Calculated properties

According to r2SCAN meta-GGA, Ti3IrNi3Si5 (R3m) has a lattice constant a of 3.894 Å, a lattice constant c of 40.35 Å, a density of 6.131 g/cm³, a mean distance to the nearest neighbour of 2.374 Å, a shortest distance from Si to its first shell of neighbours of 2.310 Å and a longest distance from Si to its first shell of neighbours of 3.001 Å. According to RPA@PBEsol, Mo3MnGa2C2 (P3m1) (remark: doubtful: it includes the strain energy of another functional's geometry) has an energy of formation of -0.16 eV per atom. According to r2SCAN meta-GGA, Mg₆FeGe₂ (P6̄2m) (-4.5% biaxial strain in the (11-20) plane, other dimensions held) (remark: doubtful: the cells may be in different spin or electronic states, so their differences needn't come from the stated change) has an energy relative to the unstrained cell of 36.91 meV/atom. At the r2SCAN meta-GGA level, IrFe₄ (I4/m) (+1.2% biaxial strain in the (100) plane) shows a net moment of 2.36 μB per atom.